{"formula": "Ag₃AlSn", "sg": "P2₁/m", "xc": "r²SCAN", "⟨q_Bader⟩(Ag) [e]": -0.31, "⟨q_Bader⟩(Al) [e]": 0.86, "⟨q_Bader⟩(Sn) [e]": 0.07}
{"formula": "Y₂ZrSe₅", "sg": "Cmcm", "xc": "r²SCAN with spin–orbit coupling", "r2SCAN+SOC band gap [eV]": 1.38}
{"formula": "CePtAl₅", "sg": "P4/mmm", "xc": "r²SCAN", "absorptive part of the interband relative permittivity at 0.5 eV": 57, "absorptive part of the interband relative permittivity at 0.75 eV": 41, "absorptive part of the interband relative permittivity at 1 eV": 27, "absorptive part of the interband relative permittivity at 1.25 eV": 21, "absorptive part of the interband relative permittivity at 1.5 eV": 23, "absorptive part of the interband relative permittivity at 2 eV": 21}
{"formula": "LiLaIn₂Cl₆", "sg": "C2/m", "xc": "r²SCAN with spin–orbit coupling", "r2SCAN+SOC band gap [eV]": 3.23}
{"formula": "ZrTiPdAu", "sg": "P4mm", "xc": "r²SCAN", "formation energy per atom [eV per atom]": -0.56}
{"formula": "Ti₄InGeC₂", "sg": "P6̄m2", "xc": "r²SCAN", "average Bader volume of Ti [Å3]": 9.7, "average Bader volume of In [Å3]": 25.5, "average Bader volume of Ge [Å3]": 21.9, "average Bader volume of C [Å3]": 13.4}
{"formula": "Al₁₂Si", "sg": "Im3̄", "xc": "r²SCAN", "plasma energy [eV]": 7.82, "root-mean-square Fermi velocity [×10⁵ m/s]": 10.3, "product of electrical resistivity ρ and carrier mean free path λ [×10⁻¹⁶ Ω m²]": 8.86}
{"formula": "CsCrVCl6", "sg": "P312", "xc": "r²SCAN+U+rVV10", "formation energy per atom [eV per atom]": -1.69}
{"formula": "Ba2AlCrTe5", "sg": "Cmc21", "xc": "r²SCAN+rVV10", "aluminum electric field gradient (Vzz) [×10²¹ V/m²]": -1.32, "EFG asymmetry (Al)": 0.42, "absolute value of the nuclear quadrupole coupling constant of aluminum [MHz]": 4.67, "highest Al NQR frequency [MHz]": 1.36, "chromium electric field gradient (Vzz) [×10²¹ V/m²]": -0.56, "EFG asymmetry (Cr)": 0.95}
{"formula": "MnCr2Se3S", "sg": "Cm", "xc": "r²SCAN", "formation energy per atom [eV per atom]": -0.92}
{"formula": "CaNi₂O₃(O₂)", "sg": "Pmmn", "xc": "r²SCAN+U", "bulk modulus B [GPa]": 100}
{"formula": "Hf₃FeAl₃Si₂", "sg": "P6̄2m", "xc": "r²SCAN", "V/N [Å³/atom]": 16.0}
{"formula": "C₅H₆N₂", "sg": "P2₁2₁2₁", "xc": "r²SCAN+rVV10", "formation energy per atom [eV per atom]": -0.07}
{"formula": "(O₂)ZrF₅", "sg": "Cmmm", "xc": "r²SCAN+rVV10", "Zr 4d electron count per atom (filled states)": 1.4, "normalized first moment of the occupied Zr 4d projected density of states about the VBM [eV]": -2.98, "O 2p electron count per atom (filled states)": 3.4, "normalized first moment of the occupied O 2p projected density of states about the VBM [eV]": -6.87, "F 2p electron count per atom (filled states)": 5.5, "normalized first moment of the occupied F 2p projected density of states about the VBM [eV]": -1.63}
{"formula": "SrMgAu2Al2", "sg": "P-3m1", "xc": "r²SCAN", "wavelength at the reflectance minimum [nm]": 510, "reflectance at the dip minimum [%]": 46}
{"formula": "MgHgSe2", "sg": "C2/m", "xc": "r²SCAN+rVV10", "magnesium electric field gradient (Vzz) [×10²¹ V/m²]": 2.10, "EFG asymmetry (Mg)": 0.07, "absolute value of the nuclear quadrupole coupling constant of magnesium [MHz]": 10.1, "highest Mg NQR frequency [MHz]": 3.03, "selenium electric field gradient (Vzz) [×10²¹ V/m²]": 31.1, "EFG asymmetry (Se)": 0.04}